rev-vdW-DF2 gives NbSSe in R3m, no. 160 a density of states within about 0.2 eV of the Fermi level of 0.929 states/eV per atom and a mean Fermi velocity of 2.184 10⁵ m/s.
MACE-MPA-0 (machine-learned potential) gives SbCrO3 in R32, no. 155 an elastic constant C11 of 190.7 GPa, an elastic constant C12 of 162.6 GPa, an elastic constant C13 of 115.0 GPa, an elastic constant C33 of 140.7 GPa, an elastic constant C44 of 16.35 GPa and a highest zone-centre vibration of the computed cell of 468.4 cm⁻¹.
GGA-PBEsol predicts that the (010) facet of ordered Ta0.5Nb0.5P in Pmm2, no. 25 (8.3-Å-thick slab) has a work function of 4.7 eV.
revPBE predicts that ordered LiTa0.5Nb0.5O3 in C2, no. 5 (remark: doubtful: it includes the strain energy of another functional's geometry) has an energy of formation of -2.5 eV per atom.
DFT-LDA gives the (010) facet of ordered Ta0.5Nb0.5N in Imm2, no. 44 (5.7-Å-thick slab) a work function of 4.9 eV.
GGA-PBE gives the (11-20) surface of SnSiGe2 in R3m (6.2 Å film, hydrogen-capped) an electron affinity of 3.4 eV.
SevenNet-l3i5 (machine-learned potential) predicts that GaScO3 in Cm, no. 8 has a volume of 12 Å³ per atom.
HSE06@PBE gives the (100) facet of rutile tin(IV) oxide (4.8-Å-thick slab) an electron affinity of 6.2 eV. Experiment gives SnO2 (P42/mnm) an electron affinity of 4.8 eV.